K₂CuAuC₄ (P4/mmm, tetragonal) was studied in DFT (LDA), where its volume equals 20.9 Å³ per atom.
Sc2InN (R-3m) (+1% uniaxial strain along [0001]) was studied in SevenNet-0 (machine-learned potential), where its volume equals 17.4 Å³ per atom.
Ca₃CuN₂O (P4/mmm, tetragonal) was studied in r2SCAN+D3(BJ), where its volume equals 14.6 Å³ per atom.
Within PET-OMat-S (machine-learned potential), Ti₅Pb₃ (Cmmm, orthorhombic) is found to have a volume of 19.8 Å³ per atom.
Within DFT (LDA), GaAlPSb (P3m1, trigonal) is found to have a volume of 23.9 Å³ per atom.
Within DFT-PBEsol, Hf4GaO8 (F-43m) (-1% biaxial strain in the (001) plane) is found to have a volume of 14.7 Å³ per atom.
Within DFT-r2SCAN, Y₂Hg₂In (P4/mbm, tetragonal) ((100) biaxial strain, ε = -4.5%) is found to have a volume of 24.7 Å³ per atom.
Within r2SCAN+D4, BaSrCuAsO (Pm, monoclinic) (Pm ordered phase, 64% dissimilar pairs) is found to have a volume of 22.8 Å³ per atom.